SrMgAgAl2 (0 1 0) [Imm2], 9.0 Å film by AM05 (remark: doubtful: it includes the strain energy of another functional's geometry) => surface energy 1.0 J/m²
Pd2CuAl4 [P4/mmm], germanium incorporated on the aluminum sublattice, 1 in 16 by GGA-PBEsol => density of states within about 0.4 eV of the Fermi level 0.290 states/eV per atom
Sr3Hf3HO8 [I4], far pair by GGA-PBEsol (remark: doubtful: the cell's symmetry or starting geometry may have kept it from a lower structure) => interaction energy of the pair (negative for attraction) -0.203 eV
Ir2PdSi2 (1 0 0) [P4/mbm], 17.5 Å film by GGA-PBEsol => surface energy 2.3 J/m²
Au3SnBi3, film, in (10-11) orientation,, about 14 Å thick (on the ordered crystal's own axes), with Sb for the outermost Bi by GGA-PBEsol => work function 4.4 eV
CdZn2Se3, neutral zinc antisite on the cadmium site in a sheet, 36-atom cell by DFT-LDA => calculated widest gap near the Fermi level 1.876 eV, calculated gap between filled and empty levels 1.876 eV
Zr2B [R3m], (11-20) surface, 4.8 Å film by PET-OMAD-S (machine-learned potential) (remark: doubtful: the cells may differ in a second way, such as a distortion that only some of them made, so their differences needn't come from the stated change) => surface energy 2.0 J/m²
Al3BAs4 [Cm] by r²SCAN => elastic Debye temperature 443.8 K